First-principles data

O/ZrN(100) with 14.3 O atoms nm⁻² adsorbed on the originally clean surface, surface unit cell of 0.84 nm² | rev-vdW-DF2//r²SCAN+rVV10 (remark: a rebuilt layer, which a real surface needn't reach; the slab may be too thin) | E_vac − EF: 5.92 eV | work function change relative to the unmodified surface: 3.19 eV
HF-treated Si(111) (starting termination of one H per top Si, uptake of 5.2 HF per nm²), recoil ejection of F from the surface, one trajectory with 8.741 eV imparted along the outward normal to the topmost atom, F, held to the surface by 1 F-Si bond, 1.15 nm² surface cell at 0 K | r²SCAN molecular dynamics | atomic-sphere-projected spin magnetic moment of the fluorine at 71.68 fs into the trajectory: 0.57 μB
gas-phase ion-pair formation e⁻ + SnMe2(NMe2) → SnMe(NMe2)⁺ + CH3⁻ + e⁻ | CCSD(T)//ωB97X-D3(BJ) (remark: not checked against measurements) | thermochemical reaction threshold ΔE(0 K): 8.74 eV
amorphous GaZnO_x (Ga/Zn = 1/1), O atom (bonded to 2 Ga and 1 Zn; 2.64 Å from the defect) at interstitial H (charge +1; as a hydroxyl; nearest metals Zn at 2.4 Å, Ga at 2.4 Å, Zn at 2.4 Å, Ga at 2.6 Å and Zn at 3.0 Å) | r2SCAN meta-GGA (remark: not checked against measurements; a learned potential made the glass; without the cell's charged background, about 0.2 eV higher per unit of positive charge; with the core hole its sign may differ) | initial-state O 1s core-level binding energy shift relative to the O average in the defect-free film: 0.23 eV | defect-induced initial-state shift in the O 1s binding energy of the same atom: 0.14 eV
a free-standing (001) film of 2 cation layers cut from polar orthorhombic (Pca21) HfO2, polar axis c, with 1 × (OH⁻ added on the positive face and H⁺ added on the negative face) per 26 Å² cell | r²SCAN+rVV10 (remark: not checked against measurements; it may have no barrier to the lower form; only metastable) | E_surf (mean of both faces, relative to the crystal and free H2O at 0 K): 1.43 J m-2 | E_rel w.r.t. monoclinic P21/c bulk and H2O(g) at 0 K: 1215.0 meV per cation | E − E_min (E_min: lowest energy found for this film): 16 meV per cation
Pca2₁ ZrO2, εxx = εyy = -1% referred to the polar phase's (011) plane, this phase's own lowest-energy orientation | GGA-PBEsol (remark: not checked against measurements) | energy referenced to the polar Pca21 film: 0.0 meV per formula unit
α-cristobalite SiO2(101) with 4.9 F per nm², then modified (O replaced by 2 F: 0.6 per nm²), recoil ejection of Si from the surface, kick along the outward normal to the Si atom and not to its ligands, which has 2 Si-O and 2 Si-F bonds to the surface or its ligands and lies 1.00 Å below the highest atom, 1.63 nm² cell at 0 K | r²SCAN+rVV10 on r²SCAN geometries (remark: not checked against measurements) | vertical dissociation energy for removing a neutral silicon atom at fixed geometry: 23.10 eV
CuI (F-43m), in tension along [100], other stresses relaxed | r2SCAN meta-GGA (remark: past the first instability in r2SCAN) | transverse strain along [010] at 60% tensile strain: -10.3 % | transverse strain along [010] at 62.5% tensile strain: -10.3 % | transverse strain along [010] at 65% tensile strain: -10.3 % | transverse strain along [010] at 67.5% tensile strain: -10.4 % | transverse strain along [010] at 70% tensile strain: -10.6 %
the reaction SiH3Cl* → SiH2Cl* + H* on Si-terminated NbSi2(10-12) precovered with 6.5 Br per nm², 1.53 nm² cell | r²SCAN+rVV10//rev-vdW-DF2 (remark: the same calculation in rev-vdW-DF2 missed its lab check on clean surfaces' barriers; the surface itself rearranges; the layer rearranges into a higher form than its reference, and a lower one may exist; getting through the layer probably has a higher barrier; it binds differently on the clean surface) | change in transition-state energy from the clean surface, with both energies relative to the gas: 1.58 eV
Mo1 Si2 (I4/mmm), O hopping between interstitial positions | RPBE on rescaled r²SCAN geometries (remark: not checked against measurements) | classical (001) in-plane migration barrier (no ZPE): 0.85 eV | activation energy for migration in the (001) plane including r2SCAN zero-point energy: 0.82 eV
Al(CH3)2Cl2* → Al(CH3)2Cl* + Cl* on Al/Cu-terminated θ-CuAl2(101) | harmonic transition-state theory on rev-vdW-DF2 (remark: this method missed its lab check on barriers) | log₁₀ of the forward rate constant kf (s⁻¹) at 200 °C: 9.6 | log₁₀ of the forward rate constant kf (s⁻¹) at 300 °C: 10.1 | log₁₀ of the forward rate constant kf (s⁻¹) at 400 °C: 10.4 | log10(k_rev/s⁻¹) at 300 °C, per site at unit coverages: 6.8
InGaZnO4 (P2/m), Hf on In's site next to a vacancy of Ga, with its cations ordered, on the In site with 6 O neighbours at a mean 2.19 Å, net spin 1 μB at charge -1 and 0 μB at charge -2 | r2SCAN meta-GGA (remark: such values missed their lab check) | E(q = -1, Req of q = -2) − E(q = -1, Req of q = -1): 0.43 eV | S (q = -1, from the q = -2 geometry): 12 | effective phonon energy ħΩ in charge state -1, along the -1/-2 configuration coordinate: 20 meV | E(q = -2, Req of q = -1) − E(q = -2, Req of q = -2): 0.48 eV | S (q = -2, from the q = -1 geometry): 13 | effective phonon energy ħΩ in charge state -2, along the -1/-2 configuration coordinate: 23 meV
Ca1 Si1 (Cmcm), anti-site disordering, long-range atomic order 0.75, ordered limit 1, random limit 0 | GGA-PBEsol (remark: the lattice partly rebuilt itself on relaxing; a cell changed shape, which a film might not allow) | root-mean-square displacement of atoms from their ideal lattice positions: 0.85 Å | largest principal strain against the perfect crystal at equal volume, in any cell, uncertain by up to 2 points: 3.2 %
the reaction H2O2* → OOH* + H* on Rh(111) precovered with 2.5 Me-amd per nm², 1.57 nm² cell, Me-amd: N,N'-dimethylacetamidinate | harmonic transition-state theory on rev-vdW-DF2 (remark: this method missed its lab check on clean surfaces' barriers; may be too fast, as any rise to the separated fragments isn't counted; a reactant or product has no intact minimum) | log₁₀ of the forward rate constant kf (s⁻¹) at 200 °C: 8.6 | log₁₀ of the forward rate constant kf (s⁻¹) at 300 °C: 9.2 | log₁₀ of the forward rate constant kf (s⁻¹) at 400 °C: 9.7
N2H4* → 2 NH2* on Pt(111) | optB88-vdW//rev-vdW-DF2 (remark: not checked against measurements) | ΔE of reaction with adsorbates at infinite separation: -0.64 eV
reaction IrCl(CO)3(g) + Zn(C2H5)2(g) → Ir(s) + Zn(C2H5)Cl(g) + 1/2 C2H4(g) + 1/2 C2H6(g) + 3 CO(g) | ωB97M-V with measured sublimation enthalpies (remark: this method missed its lab check) | heat of reaction at 298 K (ΔH): 0.04 eV
CoH(PF3)4* ⟶ CoH(PF3)3* + PF3* on Co/Si-terminated CoSi(100) with an Cl areal density of 6.4 atoms per nm², 1.56 nm² surface supercell | rev-vdW-DF2 | transition-state Co–P bond length for the bond being broken: 3.04 Å | absolute value of the transition-state imaginary frequency, frozen slab: 49 cm^-1 | q_ads(TS), net Bader charge: 0.30 e | zero-point energy contribution to the forward activation barrier: -0.04 eV
amorphous oxide with a metal composition of In:Ga:Zn = 1:1:2, Zn atom (neighbours O at 1.96, 2.00 and 2.01 Å; H at 1.60 Å; nearest metal Zn at 2.73 Å; 1.6 Å from the defect) at an O vacancy holding one H (charge -1; as H on metal; the missing O was bonded to 1 Ga and 2 Zn; nearest metals Zn at 1.6 Å, Ga at 1.7 Å, Zn at 2.1 Å, Zn at 3.2 Å and Ga at 3.3 Å) | HSE06 on r²SCAN geometries (remark: such values missed their lab check; a learned potential made the glass; it may ionize in a larger cell; metals trap two of the electrons, and in HSE06 such forms are almost never as stable as charge +1) | nuclear quadrupole coupling constant C_Q of ⁶⁷Zn: -20.2 MHz | asymmetry parameter η of the electric field gradient tensor: 0.63
CaO (Fm-3m), cleavage on the (211) plane, cut between atomic planes 0.98 Å apart, with Ca and O outermost on both sides | r2SCAN meta-GGA (remark: on a k-mesh that may miss the band edges) | calculated band gap at a rigid opening of 1.4 Å: 2.08 eV | calculated band gap at a rigid opening of 1.9 Å: 1.18 eV | calculated band gap at a rigid opening of 2.6 Å: 0.38 eV | calculated band gap at a rigid opening of 3.6 Å: 0.00 eV
Ni (Fm-3m) | RPBE on rescaled PBEsol geometries | bulk N(EF): 1.73 states/(eV atom)
bare Mo(110) slab, one impact of a neutral 25 eV Kr atom, normal impact, in-plane distance from the aim point 0.87 Å for outermost-layer Mo and 0.84 Å for Mo at depth 2.1 Å, sample at 0 K, depths referenced to the topmost host atom, negative outward | r²SCAN molecular dynamics (remark: one trajectory, not a mean) | E_kin,slab(t = 1.3 fs): 0.00 eV | E_kin,slab(t = 9.8 fs): 0.00 eV | E_kin,slab(t = 18.4 fs): 0.00 eV | E_kin,slab(t = 27 fs): 0.01 eV | E_kin,slab(t = 36.1 fs): 0.43 eV | E_kin,slab(t = 43 fs): 4.82 eV
aqueous conversion of [Cr(C2H8N2)2(H2O)2]³⁺ (octahedral, quartet, ligand bound by 4 amine N) to [Cr(C2H8N2)(C2H9N2)(OH)(H2O)2]³⁺ (octahedral, quartet, ligand bound by 3 amine N, protonated at amine N), balanced by liquid water; ligand, in any protonation state: ethylenediamine | r²SCAN-D4/SMD//B3LYP-D4 with no outer waters (remark: not checked against measurements) | ΔG° at 25 °C: 6.7 kJ/mol
wurtzite ZnO with Ca on 25% of the cation sites, (0001) film at +2% biaxial strain, one quasi-random Zn36Ca12O48 cell | r²SCAN+rVV10 (remark: not checked against measurements) | electromechanical coupling factor kt²: 23.4 %
AlN(10-10), with one NH2 on each top Al and one H on each top N, after adsorbing 8.6 HCl per nm², 0.93 nm² cell | r²SCAN+rVV10 (remark: a rebuilt layer, which a real surface needn't reach) | Bader charge state (average net charge) of newly added H attached to 1 N: 0.41 e